Crystal  Symmetry  Functional  Result
AlCu2InO4  P-3m1  Boltzmann equation in r2SCAN  proportion of κ_L due to wave-like phonon tunnelling at 300 K (Boltzmann equation, r2SCAN) 2.00 %; lattice thermal conductivity anisotropy ratio κ_max/κ_min at 300 K (BTE, r2SCAN) 1.77; r2SCAN BTE phonon thermal conductivity κ_ph in the direction of poorest heat conduction at 300 K 12.07 W/(m K); mean relative spectral width of the phonon modes at 300 K from Boltzmann transport theory at the r²SCAN level 2.00 %; isotropic average of the lattice thermal conductivity at 300 K at the r2SCAN level 15.2 W/(m K)
O8Si3Sn  P3_221  Boltzmann equation in r2SCAN  proportion of κ_L due to wave-like phonon tunnelling at 300 K (Boltzmann equation, r2SCAN) 26.00 %; mean fractional phonon linewidth ⟨Γ/ω⟩ at T = 300 K from r²SCAN 2.7 %; isotropic average of the lattice thermal conductivity at 300 K at the r2SCAN level 1.89 W/(m K)
zircon-type ScVO4  I41/amd  Boltzmann equation in r2SCAN  proportion of κ_L due to wave-like phonon tunnelling at 300 K (Boltzmann equation, r2SCAN) 19.40 %; κ_ph anisotropy (most conductive over least conductive direction) at T = 300 K in r2SCAN 1.04; κ_lat along the lowest-conductivity axis (T = 300 K, r²SCAN) 3.79 W/(m K); mean fractional phonon linewidth ⟨Γ/ω⟩ at T = 300 K from r²SCAN 4.0 %; directionally averaged lattice thermal conductivity κ_L at 300 K from the r2SCAN phonon BTE 3.90 W/(m K)
orthorhombic LaLuO3  -  Boltzmann equation in r2SCAN  proportion of κ_L due to wave-like phonon tunnelling at 300 K (Boltzmann equation, r2SCAN) 16.71 %; lattice thermal conductivity anisotropy ratio κ_max/κ_min at 300 K (BTE, r2SCAN) 1.06; κ_lat along the lowest-conductivity axis (T = 300 K, r²SCAN) 2.65 W/(m K); mean relative spectral width of the phonon modes at 300 K from Boltzmann transport theory at the r²SCAN level 4.12 %; directionally averaged lattice thermal conductivity κ_L at 300 K from the r2SCAN phonon BTE 2.76 W/(m K)
Cu2Ga2SeTe3  C2  Boltzmann equation in r2SCAN+rVV10  proportion of κ_L due to wave-like phonon tunnelling at 300 K (Boltzmann equation, r2SCAN) 0.82 %; lattice thermal conductivity anisotropy ratio κ_max/κ_min at 300 K (BTE, r2SCAN) 1.06; r2SCAN BTE phonon thermal conductivity κ_ph in the direction of poorest heat conduction at 300 K 9.74 W/(m K); mean relative phonon linewidth at 300 K (dispersion-corrected r2SCAN) 1.2 %; directionally averaged lattice thermal conductivity κ_L at 300 K from the r2SCAN phonon BTE 9.95 W/(m K)
AlCdCuTe3  Cm  Boltzmann equation in r2SCAN  proportion of κ_L due to wave-like phonon tunnelling at 300 K (Boltzmann equation, r2SCAN) 0.98 %; lattice thermal conductivity anisotropy ratio κ_max/κ_min at 300 K (BTE, r2SCAN) 1.28; r2SCAN BTE phonon thermal conductivity κ_ph in the direction of poorest heat conduction at 300 K 4.89 W/(m K); mean relative spectral width of the phonon modes at 300 K from Boltzmann transport theory at the r²SCAN level 1.52 %; isotropic average of the lattice thermal conductivity at 300 K at the r2SCAN level 5.42 W/(m K)
Ca2O16Zr7  R-3  Boltzmann equation in r2SCAN  proportion of κ_L due to wave-like phonon tunnelling at 300 K (Boltzmann equation, r2SCAN) 16.53 %; lattice thermal conductivity anisotropy ratio κ_max/κ_min at 300 K (BTE, r2SCAN) 1.04; r2SCAN BTE phonon thermal conductivity κ_ph in the direction of poorest heat conduction at 300 K 4.53 W/(m K); mean relative spectral width of the phonon modes at 300 K from Boltzmann transport theory at the r²SCAN level 2.81 %; directionally averaged lattice thermal conductivity κ_L at 300 K from the r2SCAN phonon BTE 4.65 W/(m K); average lattice thermal conductivity at 300 K for a grain size of 20 nm (r2SCAN) 2.37 W/(m K)
ScGaO3  Pnma  Boltzmann equation in r2SCAN  proportion of κ_L due to wave-like phonon tunnelling at 300 K (Boltzmann equation, r2SCAN) 16.56 %; lattice thermal conductivity anisotropy ratio κ_max/κ_min at 300 K (BTE, r2SCAN) 1.12; r2SCAN BTE phonon thermal conductivity κ_ph in the direction of poorest heat conduction at 300 K 4.82 W/(m K); mean relative spectral width of the phonon modes at 300 K from Boltzmann transport theory at the r²SCAN level 3.11 %; directionally averaged lattice thermal conductivity κ_L at 300 K from the r2SCAN phonon BTE 5.07 W/(m K)
Ag2CdSe2SiTe2  C2  Boltzmann equation in r2SCAN  proportion of κ_L due to wave-like phonon tunnelling at 300 K (Boltzmann equation, r2SCAN) 17.85 %; κ_ph anisotropy (most conductive over least conductive direction) at T = 300 K in r2SCAN 1.22; κ_lat along the lowest-conductivity axis (T = 300 K, r²SCAN) 0.54 W/(m K); mean fractional phonon linewidth ⟨Γ/ω⟩ at T = 300 K from r²SCAN 6.8 %; directionally averaged lattice thermal conductivity κ_L at 300 K from the r2SCAN phonon BTE 0.62 W/(m K)
MgNa2O4Si  Pc  Boltzmann equation in r2SCAN  proportion of κ_L due to wave-like phonon tunnelling at 300 K (Boltzmann equation, r2SCAN) 8.29 %; κ_ph anisotropy (most conductive over least conductive direction) at T = 300 K in r2SCAN 1.48; κ_lat along the lowest-conductivity axis (T = 300 K, r²SCAN) 5.01 W/(m K); mean fractional phonon linewidth ⟨Γ/ω⟩ at T = 300 K from r²SCAN 2.2 %; directionally averaged lattice thermal conductivity κ_L at 300 K from the r2SCAN phonon BTE 6.06 W/(m K)
double perovskite Ca2O6SbSc  -  Boltzmann equation in r2SCAN  proportion of κ_L due to wave-like phonon tunnelling at 300 K (Boltzmann equation, r2SCAN) 7.75 %; lattice thermal conductivity anisotropy ratio κ_max/κ_min at 300 K (BTE, r2SCAN) 1.11; r2SCAN BTE phonon thermal conductivity κ_ph in the direction of poorest heat conduction at 300 K 6.68 W/(m K); mean fractional phonon linewidth ⟨Γ/ω⟩ at T = 300 K from r²SCAN 1.8 %; directionally averaged lattice thermal conductivity κ_L at 300 K from the r2SCAN phonon BTE 6.93 W/(m K)
Tb2Te3  Fddd  Boltzmann equation in r2SCAN  proportion of κ_L due to wave-like phonon tunnelling at 300 K (Boltzmann equation, r2SCAN) 6.98 %; lattice thermal conductivity anisotropy ratio κ_max/κ_min at 300 K (BTE, r2SCAN) 1.11; r2SCAN BTE phonon thermal conductivity κ_ph in the direction of poorest heat conduction at 300 K 2.07 W/(m K); mean relative spectral width of the phonon modes at 300 K from Boltzmann transport theory at the r²SCAN level 1.18 %; isotropic average of the lattice thermal conductivity at 300 K at the r2SCAN level 2.15 W/(m K)
NbO4Si  I4_1/amd  Boltzmann equation in r2SCAN  proportion of κ_L due to wave-like phonon tunnelling at 300 K (Boltzmann equation, r2SCAN) 2.05 %; mean fractional phonon linewidth ⟨Γ/ω⟩ at T = 300 K from r²SCAN 1.1 %
AlSbTeZn  R3m  Boltzmann equation in r2SCAN  proportion of κ_L due to wave-like phonon tunnelling at 300 K (Boltzmann equation, r2SCAN) 0.26 %; lattice thermal conductivity anisotropy ratio κ_max/κ_min at 300 K (BTE, r2SCAN) 1.11; r2SCAN BTE phonon thermal conductivity κ_ph in the direction of poorest heat conduction at 300 K 14.43 W/(m K); mean fractional phonon linewidth ⟨Γ/ω⟩ at T = 300 K from r²SCAN 0.7 %; directionally averaged lattice thermal conductivity κ_L at 300 K from the r2SCAN phonon BTE 15.51 W/(m K)
Al2P4Sr3  C2/c  Boltzmann equation in r2SCAN+rVV10  proportion of κ_L due to wave-like phonon tunnelling at 300 K (Boltzmann equation, r2SCAN) 6.30 %; lattice thermal conductivity anisotropy ratio κ_max/κ_min at 300 K (BTE, r2SCAN) 1.25; r2SCAN BTE phonon thermal conductivity κ_ph in the direction of poorest heat conduction at 300 K 2.41 W/(m K); mean relative spectral width of the phonon modes at 300 K from Boltzmann transport theory at the r²SCAN level 1.57 %; directionally averaged lattice thermal conductivity κ_L at 300 K from the r2SCAN phonon BTE 2.80 W/(m K)
Ga2O6Sr3  I4/mmm  Boltzmann equation in r2SCAN  proportion of κ_L due to wave-like phonon tunnelling at 300 K (Boltzmann equation, r2SCAN) 9.65 %; lattice thermal conductivity anisotropy ratio κ_max/κ_min at 300 K (BTE, r2SCAN) 1.37; r2SCAN BTE phonon thermal conductivity κ_ph in the direction of poorest heat conduction at 300 K 4.54 W/(m K); mean fractional phonon linewidth ⟨Γ/ω⟩ at T = 300 K from r²SCAN 3.0 %; isotropic average of the lattice thermal conductivity at 300 K at the r2SCAN level 5.65 W/(m K)